Relaxed structures from a DFT study of the etch step *GaBr2 + HBr(g) → *GaBr2-Br + H (on 1 O) (HBr splitting its H-Br bond; once the site has reacted with 2 HBr) on bare β-Ga2O3(010)

They can include metastable forms, forms that only their symmetry keeps from distorting, and reference structures, such as a clean host or a free molecule. Many lattices were held, and may come from another functional. Learned potentials proposed many of the starting structures, and made any amorphous part.

A slab (1 Br, 48 Ga, 1 H and 72 O atoms), relaxed in r2SCAN+rVV10 with the first 40 atoms held:
122
Lattice="11.595 0 0 -2.9132 11.8541 0 0 0 22.5" pbc="T T F"
O 1.456 0.069 6.014
O 7.253 0.069 6.014
O 1.499 3.641 6.036
O 7.296 3.641 6.036
O 4.134 3.983 6
O 9.931 3.983 6
O -1.263 7.878 6
O 4.535 7.878 6
O 1.372 8.219 6.035
O 7.17 8.219 6.035
O 1.416 11.791 6.014
O 7.213 11.791 6.014
Ga 1.415 1.8 6.404
Ga 7.213 1.8 6.404
Ga -0.049 4.481 6.366
Ga 5.748 4.481 6.366
Ga 2.92 7.38 6.366
Ga 8.718 7.38 6.366
Ga 1.456 10.06 6.404
Ga 7.253 10.06 6.404
Ga 4.34 0.983 7.488
Ga 10.137 0.983 7.488
Ga 3.006 4.064 7.471
Ga 8.803 4.064 7.471
Ga -0.135 7.796 7.471
Ga 5.663 7.796 7.471
Ga -1.469 10.877 7.488
Ga 4.329 10.877 7.488
O 0.099 5.854 7.574
O 5.896 5.854 7.574
O 2.772 6.006 7.574
O 8.57 6.006 7.574
O 0.068 2.008 7.723
O 5.866 2.008 7.723
O 2.818 2.07 7.684
O 8.616 2.07 7.684
O 0.053 9.79 7.684
O 5.85 9.79 7.684
O 2.803 9.852 7.723
O 8.6 9.852 7.723
O 4.303 0.029 9.124
O 7.288 0.012 9.088
O 10.087 0.008 9.101
O 1.577 3.874 9.112
O 9.992 4.044 9.053
O 4.202 4.07 9.054
O -1.318 7.786 9.058
O 4.49 7.795 9.06
O 1.299 7.981 9.111
O 7.128 7.988 9.148
O -1.421 11.832 9.128
Ga 7.104 1.907 9.24
O 7.357 3.871 9.154
Ga 0.02 4.904 9.187
Ga 5.808 4.941 9.207
Ga 8.666 6.925 9.209
Ga 2.863 6.957 9.191
Ga 1.53 9.969 9.247
Ga 1.335 1.888 9.252
Ga 7.365 9.959 9.277
Ga 3.008 4.036 10.541
Ga 8.828 3.997 10.545
Ga -0.123 7.822 10.544
Ga 10.132 0.984 10.635
Ga 5.672 7.878 10.557
O 5.897 9.806 10.647
Ga 4.345 10.832 10.585
Ga 4.302 1.019 10.677
O 8.559 2.036 10.704
O 2.763 2.068 10.671
O 0.025 5.903 10.702
O 8.613 5.888 10.718
O 2.863 5.952 10.707
O 5.867 5.973 10.717
O 0.117 9.8 10.677
O 2.739 9.96 10.734
Ga -1.42 10.865 10.7
O 0.135 1.88 10.751
O 5.935 1.86 10.765
O 8.538 10.037 10.796
O 4.277 3.977 12.034
O -1.384 7.87 12.033
O 1.511 3.901 12.092
O 10.038 3.889 12.103
O 1.374 7.951 12.084
O 4.445 7.983 12.128
O 7.249 3.809 12.193
O 7.232 8.034 12.172
O 4.438 11.763 12.229
O 1.599 0.001 12.296
O 4.277 0.032 12.267
O 10.027 0.069 12.276
Ga 7.127 1.828 12.268
Ga 1.312 1.928 12.347
Ga -0.024 4.948 12.319
Ga 5.783 4.987 12.306
Ga 2.915 6.92 12.319
Ga 8.7 6.872 12.32
Ga 1.554 9.931 12.331
Ga 7.531 10.001 12.467
Ga 8.689 4.114 13.408
Ga 2.949 4.16 13.36
Ga -0.061 7.709 13.368
Ga 5.825 7.733 13.426
Ga 4.347 10.303 13.371
Ga 10.148 1.457 13.468
O 2.829 2.351 13.679
O 0.077 9.521 13.661
Ga 4.095 1.052 13.775
O 5.831 1.771 13.829
O 0.149 2.036 13.821
O 8.539 2.249 13.815
O 8.666 5.843 13.818
O 2.909 5.883 13.806
O -0.01 5.981 13.805
O 5.827 5.995 13.814
O 5.932 9.575 13.819
O 2.719 9.888 13.803
Ga -1.33 10.688 13.76
O 8.638 10.03 13.937
H 6.306 1.903 14.657
Br 0.058 11.825 15.604

A slab (1 Br, 48 Ga, 1 H and 72 O atoms), relaxed in r2SCAN+rVV10 with the first 40 atoms held:
122
Lattice="11.595 0 0 -2.9132 11.8541 0 0 0 22.5" pbc="T T F"
O 1.456 0.069 6.014
O 7.253 0.069 6.014
O 1.499 3.641 6.036
O 7.296 3.641 6.036
O 4.134 3.983 6
O 9.931 3.983 6
O -1.263 7.878 6
O 4.535 7.878 6
O 1.372 8.219 6.035
O 7.17 8.219 6.035
O 1.416 11.791 6.014
O 7.213 11.791 6.014
Ga 1.415 1.8 6.404
Ga 7.213 1.8 6.404
Ga -0.049 4.481 6.366
Ga 5.748 4.481 6.366
Ga 2.92 7.38 6.366
Ga 8.718 7.38 6.366
Ga 1.456 10.06 6.404
Ga 7.253 10.06 6.404
Ga 4.34 0.983 7.488
Ga 10.137 0.983 7.488
Ga 3.006 4.064 7.471
Ga 8.803 4.064 7.471
Ga -0.135 7.796 7.471
Ga 5.663 7.796 7.471
Ga -1.469 10.877 7.488
Ga 4.329 10.877 7.488
O 0.099 5.854 7.574
O 5.896 5.854 7.574
O 2.772 6.006 7.574
O 8.57 6.006 7.574
O 0.068 2.008 7.723
O 5.866 2.008 7.723
O 2.818 2.07 7.684
O 8.616 2.07 7.684
O 0.053 9.79 7.684
O 5.85 9.79 7.684
O 2.803 9.852 7.723
O 8.6 9.852 7.723
O 1.491 0.003 9.105
O 4.286 0.038 9.124
O 7.272 0.03 9.067
O 10.095 0.003 9.1
O 1.593 3.89 9.148
O 4.194 4.092 9.115
O 9.982 4.07 9.056
O -1.321 7.754 9.057
O 4.5 7.766 9.076
O 1.292 7.958 9.091
Ga 1.338 1.915 9.213
O 7.343 3.895 9.167
Ga 0.019 4.897 9.19
Ga 5.803 4.976 9.242
Ga 2.86 6.948 9.188
Ga 8.663 6.9 9.215
O 7.13 7.967 9.153
Ga 1.521 9.968 9.214
Ga 7.089 1.93 9.274
Ga 7.363 9.953 9.281
Ga -0.133 7.78 10.535
Ga 4.339 10.818 10.53
Ga 10.075 0.987 10.631
Ga 8.835 3.98 10.568
Ga 3.037 4.061 10.646
Ga 5.693 7.895 10.566
O 0.094 9.758 10.61
O 5.89 9.796 10.587
Ga -1.422 10.844 10.642
Ga 4.292 1.042 10.682
O 0.063 1.96 10.657
O 2.737 2.103 10.715
O 8.547 2.055 10.683
O 0.079 5.869 10.728
O 8.594 5.875 10.733
O 2.892 5.983 10.739
O 2.759 9.88 10.672
O 5.912 1.891 10.779
O 5.819 5.982 10.801
O 8.553 10.003 10.786
O -1.374 7.846 12.034
Ga 1.222 1.912 12.148
O 10.073 3.896 12.12
O 1.363 7.979 12.056
O 1.292 11.783 12.126
O 1.585 0.041 12.158
O 4.19 4.002 12.237
O 7.282 8.081 12.23
O 4.44 8.205 12.217
Ga 1.475 9.9 12.169
O 4.478 11.72 12.155
O 10.088 0.072 12.272
O 7.241 3.772 12.261
O 1.579 3.861 12.302
Ga 8.71 6.845 12.338
Ga 2.955 7.038 12.278
Ga 6.99 1.796 12.414
Ga 0.005 4.947 12.368
Ga 5.781 4.943 12.397
Ga 7.684 10.039 12.531
Ga 4.404 10.239 13.27
Ga -0.064 7.746 13.387
Ga 10.255 1.428 13.515
Ga 8.712 4.064 13.452
Ga 5.88 7.776 13.479
Ga 2.945 4.406 13.617
O 0.118 9.561 13.63
O 0.335 1.894 13.79
O 8.651 5.808 13.821
O -0.005 6.016 13.826
O 5.783 6.046 13.834
O 2.875 6.176 13.823
O 2.671 10.296 13.787
Ga -1.157 10.906 13.752
Ga 4.81 0.225 13.866
O 5.881 1.634 13.875
O 8.684 2.236 13.864
O 5.971 9.603 13.907
O 8.804 10.2 13.968
O 3.075 0.125 14.711
H 2.799 1.012 15.025
Br 3.021 3.219 15.569

A slab (2 Br, 48 Ga, 2 H and 72 O atoms), relaxed in r2SCAN+rVV10 with the first 40 atoms held:
124
Lattice="11.595 0 0 -2.9132 11.8541 0 0 0 22.5" pbc="T T F"
O 1.456 0.069 6.014
O 7.253 0.069 6.014
O 1.499 3.641 6.036
O 7.296 3.641 6.036
O 4.134 3.983 6
O 9.931 3.983 6
O -1.263 7.878 6
O 4.535 7.878 6
O 1.372 8.219 6.035
O 7.17 8.219 6.035
O 1.416 11.791 6.014
O 7.213 11.791 6.014
Ga 1.415 1.8 6.404
Ga 7.213 1.8 6.404
Ga -0.049 4.481 6.366
Ga 5.748 4.481 6.366
Ga 2.92 7.38 6.366
Ga 8.718 7.38 6.366
Ga 1.456 10.06 6.404
Ga 7.253 10.06 6.404
Ga 4.34 0.983 7.488
Ga 10.137 0.983 7.488
Ga 3.006 4.064 7.471
Ga 8.803 4.064 7.471
Ga -0.135 7.796 7.471
Ga 5.663 7.796 7.471
Ga -1.469 10.877 7.488
Ga 4.329 10.877 7.488
O 0.099 5.854 7.574
O 5.896 5.854 7.574
O 2.772 6.006 7.574
O 8.57 6.006 7.574
O 0.068 2.008 7.723
O 5.866 2.008 7.723
O 2.818 2.07 7.684
O 8.616 2.07 7.684
O 0.053 9.79 7.684
O 5.85 9.79 7.684
O 2.803 9.852 7.723
O 8.6 9.852 7.723
O 4.473 7.77 9.048
O 1.513 0.006 9.085
O 4.311 0.021 9.116
O 7.276 0.014 9.092
O 1.584 3.898 9.097
O 4.17 4.11 9.134
O 9.967 4.094 9.066
O -1.324 7.766 9.085
O 1.298 7.965 9.125
O 7.179 11.845 9.099
Ga 1.357 1.923 9.195
O 7.355 3.904 9.165
Ga 0.017 4.896 9.171
Ga 5.793 4.954 9.235
Ga 2.846 6.926 9.196
Ga 8.66 6.897 9.233
O 7.124 7.965 9.16
Ga 1.562 9.954 9.232
Ga 7.115 1.925 9.26
Ga 7.38 9.942 9.289
Ga 5.631 7.879 10.531
Ga 10.084 0.999 10.617
Ga 4.328 1.067 10.641
O 0.067 1.949 10.618
O 2.779 2.096 10.639
Ga 8.821 4.01 10.585
Ga -0.146 7.799 10.576
O 0.138 9.746 10.638
O 5.922 9.774 10.609
Ga 4.383 10.809 10.576
Ga -1.361 10.86 10.617
O 8.551 2.062 10.685
Ga 2.983 4.066 10.679
O 0.098 5.908 10.687
O 2.79 9.892 10.713
O 5.928 1.95 10.758
O 8.632 5.923 10.795
O 2.894 5.988 10.757
O 5.879 5.982 10.773
O 8.629 9.982 10.766
O 1.614 0.095 12.096
Ga 1.262 1.964 12.092
O 1.6 3.829 12.083
O 10.11 3.885 12.079
O 1.343 11.844 12.11
O 10.107 0.059 12.247
O 4.289 4.031 12.22
Ga 0.083 4.857 12.217
O -1.249 7.784 12.187
O 1.469 8.013 12.247
O 4.515 8.055 12.155
Ga 1.517 9.954 12.206
O 4.506 11.786 12.17
O 7.331 3.814 12.268
Ga 3.006 6.968 12.328
Ga 7.021 1.854 12.368
Ga 5.877 5.008 12.402
Ga 8.768 6.854 12.439
O 7.423 8.174 12.402
Ga 7.815 10.076 12.509
H 3.734 4.402 12.951
Ga 10.345 1.374 13.525
Ga 8.822 4.037 13.475
Ga 5.893 7.851 13.476
O 0.1 9.741 13.549
Ga 4.419 10.495 13.474
Ga 0.046 7.852 13.553
O 0.221 5.919 13.718
Ga -1.151 11.074 13.738
Ga 4.797 0.369 13.843
O 0.419 1.888 13.766
O 3.124 5.937 13.798
O 6.003 6.108 13.822
O 5.94 1.723 13.862
O 8.79 2.219 13.882
O 8.879 5.77 13.891
O 2.669 10.451 13.886
O 5.87 9.63 14.018
O 8.796 10.415 14.017
O 3.053 0.368 14.674
Ga 1.699 5.651 14.851
H 2.718 1.222 14.99
Br 1.011 7.757 15.907
Br 1.801 3.864 16.251

A slab (2 Br, 48 Ga, 2 H and 72 O atoms), relaxed in r2SCAN+rVV10 with the first 40 atoms held:
124
Lattice="11.595 0 0 -2.9132 11.8541 0 0 0 25" pbc="T T F"
O 1.456 0.069 6.014
O 7.253 0.069 6.014
O 1.499 3.641 6.036
O 7.296 3.641 6.036
O 4.134 3.983 6
O 9.931 3.983 6
O -1.263 7.878 6.001
O 4.535 7.878 6.001
O 1.372 8.219 6.035
O 7.17 8.219 6.035
O 1.416 11.791 6.014
O 7.213 11.791 6.014
Ga 1.415 1.8 6.404
Ga 7.213 1.8 6.404
Ga -0.049 4.481 6.366
Ga 5.748 4.481 6.366
Ga 2.92 7.38 6.366
Ga 8.718 7.38 6.366
Ga 1.456 10.06 6.404
Ga 7.253 10.06 6.404
Ga 4.34 0.983 7.488
Ga 10.137 0.983 7.488
Ga 3.006 4.064 7.471
Ga 8.803 4.064 7.471
Ga -0.135 7.796 7.471
Ga 5.663 7.796 7.471
Ga -1.469 10.877 7.488
Ga 4.329 10.877 7.488
O 0.099 5.854 7.574
O 5.896 5.854 7.574
O 2.772 6.006 7.574
O 8.57 6.006 7.574
O 0.068 2.008 7.723
O 5.866 2.008 7.723
O 2.818 2.07 7.684
O 8.616 2.07 7.684
O 0.053 9.79 7.684
O 5.85 9.79 7.684
O 2.803 9.852 7.723
O 8.6 9.852 7.723
O 4.475 7.77 9.049
O 1.511 0.005 9.085
O 4.31 0.02 9.114
O 7.275 0.016 9.09
O 1.585 3.898 9.096
O 4.17 4.11 9.133
O 9.969 4.092 9.064
O -1.325 7.767 9.084
O 1.298 7.964 9.123
O 7.177 11.846 9.098
Ga 1.356 1.922 9.195
O 7.354 3.905 9.163
Ga 0.017 4.896 9.17
Ga 5.793 4.955 9.235
Ga 2.847 6.927 9.195
Ga 8.659 6.898 9.231
O 7.123 7.965 9.159
Ga 1.559 9.954 9.229
Ga 7.113 1.926 9.26
Ga 7.378 9.943 9.288
Ga 5.633 7.879 10.532
Ga 10.082 1 10.616
Ga 4.325 1.065 10.639
O 0.066 1.949 10.616
O 2.778 2.095 10.638
Ga 8.823 4.008 10.582
Ga -0.146 7.798 10.573
O 0.134 9.747 10.636
O 5.919 9.775 10.611
Ga 4.38 10.81 10.572
Ga -1.369 10.858 10.617
O 8.549 2.064 10.683
Ga 2.982 4.064 10.677
O 0.096 5.908 10.686
O 2.788 9.891 10.711
O 5.924 1.951 10.755
O 8.632 5.92 10.789
O 2.892 5.987 10.754
O 5.877 5.981 10.775
O 8.619 9.985 10.77
O 1.614 0.095 12.094
Ga 1.26 1.963 12.091
O 1.598 3.828 12.082
O 10.109 3.885 12.079
O 1.342 11.842 12.108
O 10.103 0.065 12.248
O 4.285 4.03 12.22
Ga 0.082 4.857 12.217
O -1.252 7.784 12.182
O 1.464 8.011 12.243
O 4.51 8.056 12.156
Ga 1.512 9.953 12.201
O 4.501 11.789 12.164
O 7.326 3.813 12.269
Ga 3.001 6.967 12.325
Ga 7.014 1.856 12.366
Ga 5.873 5.007 12.404
Ga 8.766 6.854 12.429
O 7.416 8.165 12.385
Ga 7.791 10.075 12.513
H 3.729 4.401 12.949
Ga 10.342 1.38 13.527
Ga 8.818 4.039 13.473
Ga 5.892 7.847 13.468
O 0.098 9.74 13.548
Ga 4.418 10.496 13.464
Ga 0.041 7.851 13.55
O 0.217 5.919 13.718
Ga -1.159 11.071 13.734
Ga 4.794 0.366 13.841
O 0.418 1.884 13.767
O 3.12 5.935 13.795
O 5.994 6.107 13.826
O 5.934 1.723 13.859
O 8.788 2.224 13.888
O 8.873 5.773 13.885
O 2.67 10.448 13.883
O 5.886 9.64 13.985
O 8.791 10.406 14.012
O 3.049 0.365 14.669
Ga 1.697 5.652 14.851
H 2.715 1.22 14.984
Br 1.018 7.758 15.905
Br 1.8 3.86 16.247

A slab (3 Br, 48 Ga, 3 H and 72 O atoms), relaxed in r2SCAN+rVV10 with the first 40 atoms held:
126
Lattice="11.595 0 0 -2.9132 11.8541 0 0 0 25" pbc="T T F"
O 1.456 0.069 6.014
O 7.253 0.069 6.014
O 1.499 3.641 6.036
O 7.296 3.641 6.036
O 4.134 3.983 6
O 9.931 3.983 6
O -1.263 7.878 6.001
O 4.535 7.878 6.001
O 1.372 8.219 6.035
O 7.17 8.219 6.035
O 1.416 11.791 6.014
O 7.213 11.791 6.014
Ga 1.415 1.8 6.404
Ga 7.213 1.8 6.404
Ga -0.049 4.481 6.366
Ga 5.748 4.481 6.366
Ga 2.92 7.38 6.366
Ga 8.718 7.38 6.366
Ga 1.456 10.06 6.404
Ga 7.253 10.06 6.404
Ga 4.34 0.983 7.488
Ga 10.137 0.983 7.488
Ga 3.006 4.064 7.471
Ga 8.803 4.064 7.471
Ga -0.135 7.796 7.471
Ga 5.663 7.796 7.471
Ga -1.469 10.877 7.488
Ga 4.329 10.877 7.488
O 0.099 5.854 7.574
O 5.896 5.854 7.574
O 2.772 6.006 7.574
O 8.57 6.006 7.574
O 0.068 2.008 7.723
O 5.866 2.008 7.723
O 2.818 2.07 7.684
O 8.616 2.07 7.684
O 0.053 9.79 7.684
O 5.85 9.79 7.684
O 2.803 9.852 7.723
O 8.6 9.852 7.723
O 4.455 7.772 9.043
O 1.503 0.011 9.086
O 4.301 0.006 9.099
O 1.593 3.912 9.092
O 4.161 4.14 9.139
O 9.963 4.118 9.068
O -1.327 7.754 9.079
O 1.297 7.964 9.139
O 4.381 11.842 9.111
O 7.192 11.839 9.079
Ga 1.37 1.937 9.192
O 7.348 3.912 9.16
Ga 0.021 4.901 9.185
Ga 5.794 4.958 9.24
Ga 2.832 6.911 9.193
Ga 8.652 6.9 9.235
O 7.107 7.964 9.154
Ga 1.561 9.942 9.236
Ga 7.128 1.917 9.25
Ga 7.374 9.941 9.273
Ga 5.601 7.877 10.517
Ga 4.326 1.065 10.607
Ga 10.086 1.054 10.558
O 0.058 2.005 10.579
O 2.783 2.111 10.641
Ga 8.82 4.038 10.589
Ga -0.183 7.794 10.593
O 0.108 9.741 10.628
O 5.932 9.759 10.64
Ga 4.367 10.796 10.613
Ga -1.379 10.87 10.619
O 5.956 1.878 10.737
O 8.554 2.085 10.652
Ga 3 4.072 10.712
O 0.151 5.925 10.698
O 2.756 9.89 10.746
O 8.59 5.944 10.804
O 2.923 6.01 10.785
O 5.877 5.999 10.792
O 8.645 9.911 10.753
O 10.157 3.971 12.048
O 4.172 0.004 12.079
O 1.516 0.132 12.074
Ga 1.19 2.025 12.091
O 1.623 3.867 12.095
O 4.44 3.961 12.109
O 7.065 11.847 12.06
O 7.374 3.765 12.236
O -1.281 7.728 12.165
O 4.491 8.104 12.154
Ga 1.394 9.981 12.214
O 4.42 11.734 12.235
Ga 0.128 4.932 12.277
Ga 2.93 7.098 12.27
Ga 7.077 1.808 12.351
Ga 5.97 4.996 12.388
O 1.382 8.07 12.372
Ga 7.706 10.087 12.399
Ga 8.766 6.803 12.502
O 7.42 8.181 12.54
H 4.558 3.148 12.645
Ga 8.909 3.853 13.444
Ga 5.843 7.883 13.511
O -0.071 9.85 13.501
Ga 10.439 0.946 13.592
Ga 4.277 10.466 13.559
O 5.718 1.898 13.657
O 0.322 1.952 13.725
O 8.846 2.008 13.737
Ga -0.217 7.949 13.723
Ga 4.689 0.442 13.802
O 8.649 5.589 13.85
O 0.298 6.001 13.794
O 3.133 6.042 13.779
O 5.677 6.104 13.824
Ga -1.29 11.195 13.766
H 4.119 5.928 13.99
O 2.531 10.547 13.959
O 8.457 10.966 13.971
O 5.709 9.606 14.148
O 2.945 0.496 14.639
H 2.616 1.364 14.932
Ga 1.714 5.766 14.979
Br -1.888 8.13 15.396
Br 2 3.822 16.131
Br 1.701 7.829 16.053

A slab (3 Br, 48 Ga, 3 H and 72 O atoms), relaxed in r2SCAN+rVV10 with the first 40 atoms held:
126
Lattice="11.595 0 0 -2.9132 11.8541 0 0 0 25" pbc="T T F"
O 1.456 0.069 6.014
O 7.253 0.069 6.014
O 1.499 3.641 6.036
O 7.296 3.641 6.036
O 4.134 3.983 6
O 9.931 3.983 6
O -1.263 7.878 6.001
O 4.535 7.878 6.001
O 1.372 8.219 6.035
O 7.17 8.219 6.035
O 1.416 11.791 6.014
O 7.213 11.791 6.014
Ga 1.415 1.8 6.404
Ga 7.213 1.8 6.404
Ga -0.049 4.481 6.366
Ga 5.748 4.481 6.366
Ga 2.92 7.38 6.366
Ga 8.718 7.38 6.366
Ga 1.456 10.06 6.404
Ga 7.253 10.06 6.404
Ga 4.34 0.983 7.488
Ga 10.137 0.983 7.488
Ga 3.006 4.064 7.471
Ga 8.803 4.064 7.471
Ga -0.135 7.796 7.471
Ga 5.663 7.796 7.471
Ga -1.469 10.877 7.488
Ga 4.329 10.877 7.488
O 0.099 5.854 7.574
O 5.896 5.854 7.574
O 2.772 6.006 7.574
O 8.57 6.006 7.574
O 0.068 2.008 7.723
O 5.866 2.008 7.723
O 2.818 2.07 7.684
O 8.616 2.07 7.684
O 0.053 9.79 7.684
O 5.85 9.79 7.684
O 2.803 9.852 7.723
O 8.6 9.852 7.723
O 4.454 7.758 9.041
O 1.503 0.023 9.07
O 4.308 0.037 9.128
O 1.58 3.918 9.093
O 9.929 4.127 9.108
O -1.325 7.762 9.077
O 7.099 7.942 9.137
O 1.291 7.972 9.123
O 4.373 11.844 9.118
O 7.201 11.835 9.075
Ga 1.366 1.943 9.193
O 7.334 3.903 9.197
O 4.158 4.128 9.15
Ga -0.005 4.893 9.178
Ga 5.79 4.956 9.241
Ga 2.824 6.919 9.191
Ga 8.655 6.904 9.206
Ga 1.572 9.967 9.236
Ga 7.107 1.919 9.291
Ga 7.355 9.929 9.255
Ga 10.085 1.06 10.547
Ga 5.595 7.842 10.52
O 0.047 2.035 10.586
O 2.776 2.124 10.646
Ga -0.151 7.803 10.567
O 0.128 9.747 10.627
O 5.93 9.726 10.604
Ga -1.366 10.847 10.569
Ga 4.38 10.773 10.611
Ga 4.346 1.102 10.653
O 8.556 2.08 10.653
Ga 8.789 4.021 10.673
Ga 2.971 4.086 10.697
O 0.099 5.921 10.689
O 8.686 9.842 10.685
O 2.755 9.898 10.738
O 5.978 1.907 10.83
O 2.865 6.012 10.77
O 5.875 5.957 10.81
O 8.577 5.955 10.773
O 1.52 0.103 12.013
O 7.138 11.799 12.007
O 4.157 0.032 12.117
Ga 1.209 2.001 12.078
O 1.584 3.858 12.108
O 4.501 8.037 12.142
O 10.064 4.03 12.167
Ga 0.077 4.901 12.244
O -1.272 7.769 12.178
Ga 1.413 10.01 12.215
O 4.454 11.644 12.245
O 4.281 4.057 12.253
Ga 8.717 6.93 12.336
Ga 2.946 7.017 12.322
O 1.409 8.075 12.291
Ga 7.791 10.083 12.328
O 7.412 3.774 12.4
Ga 5.93 4.924 12.423
Ga 7.176 1.753 12.468
O 7.385 8.254 12.544
H 3.738 4.454 12.977
Ga 5.783 7.843 13.537
O -0.147 9.806 13.526
Ga 10.445 0.877 13.581
O 8.859 1.855 13.556
Ga -0.013 7.913 13.587
Ga 4.245 10.414 13.585
O 0.41 1.773 13.736
Ga 8.976 3.8 13.7
O 0.191 5.975 13.743
Ga -1.284 11.254 13.73
Ga 4.731 0.428 13.84
O 8.651 5.83 13.811
O 3.11 6.032 13.816
O 6.085 6.092 13.826
O 5.958 1.693 13.884
O 2.472 10.458 13.909
O 8.488 10.862 13.952
H 7.71 5.925 14.135
O 5.536 9.465 14.333
O 2.97 0.469 14.652
Ga 1.68 5.708 14.868
H 2.643 1.331 14.961
Br 9.652 3.791 15.915
Br 0.966 7.833 15.907
Br 1.974 3.917 16.23

A slab (3 Br, 48 Ga, 3 H and 72 O atoms), relaxed in r2SCAN+rVV10 with the first 40 atoms held:
126
Lattice="11.595 0 0 -2.9132 11.8541 0 0 0 25" pbc="T T F"
O 1.456 0.069 6.014
O 7.253 0.069 6.014
O 1.499 3.641 6.036
O 7.296 3.641 6.036
O 4.134 3.983 6
O 9.931 3.983 6
O -1.263 7.878 6.001
O 4.535 7.878 6.001
O 1.372 8.219 6.035
O 7.17 8.219 6.035
O 1.416 11.791 6.014
O 7.213 11.791 6.014
Ga 1.415 1.8 6.404
Ga 7.213 1.8 6.404
Ga -0.049 4.481 6.366
Ga 5.748 4.481 6.366
Ga 2.92 7.38 6.366
Ga 8.718 7.38 6.366
Ga 1.456 10.06 6.404
Ga 7.253 10.06 6.404
Ga 4.34 0.983 7.488
Ga 10.137 0.983 7.488
Ga 3.006 4.064 7.471
Ga 8.803 4.064 7.471
Ga -0.135 7.796 7.471
Ga 5.663 7.796 7.471
Ga -1.469 10.877 7.488
Ga 4.329 10.877 7.488
O 0.099 5.854 7.574
O 5.896 5.854 7.574
O 2.772 6.006 7.574
O 8.57 6.006 7.574
O 0.068 2.008 7.723
O 5.866 2.008 7.723
O 2.818 2.07 7.684
O 8.616 2.07 7.684
O 0.053 9.79 7.684
O 5.85 9.79 7.684
O 2.803 9.852 7.723
O 8.6 9.852 7.723
O 1.512 0.012 9.081
O 4.31 0.026 9.119
O 7.277 0.011 9.096
O 1.578 3.901 9.1
O 4.165 4.111 9.138
O 9.953 4.097 9.078
O -1.324 7.763 9.08
O 4.472 7.769 9.051
O 1.296 7.965 9.124
O 7.185 11.837 9.085
Ga 1.358 1.928 9.195
O 7.341 3.901 9.175
Ga 0.005 4.895 9.171
Ga 5.786 4.961 9.238
Ga 2.844 6.927 9.194
Ga 8.658 6.899 9.226
O 7.118 7.961 9.154
Ga 1.562 9.957 9.23
Ga 7.105 1.922 9.272
Ga 7.373 9.935 9.275
Ga 5.627 7.883 10.54
Ga 10.079 1.003 10.586
Ga 4.33 1.074 10.647
O 0.057 1.959 10.611
O 2.772 2.097 10.644
Ga 8.797 4.009 10.603
Ga -0.15 7.797 10.572
O 0.133 9.746 10.634
O 5.921 9.775 10.602
Ga 4.378 10.809 10.586
Ga -1.358 10.865 10.607
O 8.551 2.058 10.678
Ga 2.974 4.066 10.682
O 0.087 5.904 10.691
O 2.78 9.894 10.716
O 8.647 9.952 10.735
O 5.942 1.926 10.787
O 8.615 5.927 10.783
O 2.882 5.99 10.755
O 5.866 5.986 10.78
O 1.576 0.095 12.094
Ga 1.235 1.966 12.096
O 1.586 3.825 12.096
O 10.089 3.889 12.104
O 1.301 11.841 12.107
O 10.096 0.021 12.193
O 4.278 4.033 12.219
Ga 0.063 4.851 12.219
O -1.273 7.787 12.173
O 1.442 8.009 12.241
O 4.498 8.077 12.159
Ga 1.493 9.953 12.203
O 4.492 11.746 12.2
O 7.329 3.818 12.275
Ga 2.993 6.981 12.317
Ga 7.056 1.834 12.414
Ga 5.874 5.001 12.405
Ga 8.733 6.871 12.41
O 7.378 8.191 12.399
Ga 7.838 10.065 12.458
H 3.726 4.401 12.951
Ga 10.301 1.326 13.476
Ga 8.813 4.03 13.514
Ga 0.016 7.844 13.544
Ga 5.861 7.843 13.505
O 0.065 9.73 13.549
Ga 4.373 10.434 13.484
O 0.201 5.914 13.722
Ga -1.174 11.07 13.734
Ga 4.775 0.367 13.832
O 0.353 1.886 13.76
O 8.716 2.147 13.765
O 3.111 5.963 13.794
O 5.972 6.099 13.827
O 5.909 1.721 13.867
O 8.825 5.798 13.857
O 2.616 10.437 13.878
O 8.762 10.418 13.999
O 5.77 9.57 14.146
O 3.023 0.367 14.667
Ga 1.691 5.652 14.84
H 2.692 1.227 14.972
Br 0.964 7.729 15.926
Br 1.95 3.847 16.215
Br 9.697 4.328 16.193
H 10.161 3.098 16.749
